First-principles data

Task: estimate the transition-state theory on r2SCAN+rVV10 (no better than guessing on published processes) result for the initial uptake of MoO2Br2 after the inhibitor bis(dimethylamino)dimethylsilane (100 Pa; a full layer wherever it stays) on bare Mo(110) versus amorphous Si3N4 with 4.3 NH2 and 4.3 NH per nm² (precursor at 10 Pa) (remark: this method missed its lab check on sticking probabilities; first steps on ideal surfaces, not a film's selectivity; one patch of a glass that a learned potential made; the slab has a lower form; this approach missed its lab check on selectivity; uptake on Mo(110) is rough).
Answer: log10[uptake rate on Mo(110) / uptake rate on Si3N4] at 250 °C 0.0, log10[uptake rate on Mo(110) / uptake rate on Si3N4] at 400 °C 0.0 and log10[uptake rate on Mo(110) / uptake rate on Si3N4] at 550 °C 0.2